Simulation summary

| compound | symmetry | system | functional | result |
|---|---|---|---|---|
| Cd2SSe | Pm, no. 6 | -0.5% uniaxial strain along [100] | DFT (PBEsol) | first-shell Cd bond distance (max.) 2.641 Å; strain averaged over the two transverse directions 0.181 % |
| Mg3CdO4 | Cm, no. 8 | at 4 GPa | DFT (PBEsol) | first-shell Cd bond distance (max.) 2.254 Å; volume strain εV -2.946 % |
| Cd5ZnP2BiAs | Amm2 | - | DFT (PBEsol) | first-shell Cd bond distance (max.) 2.836 Å |
| CdGeAs2 | Aem2, no. 39 | +0.8% biaxial strain in the (100) plane | DFT (r2SCAN) | first-shell Cd bond distance (max.) 2.694 Å; εzz (z normal to the (100) plane) -0.570 % |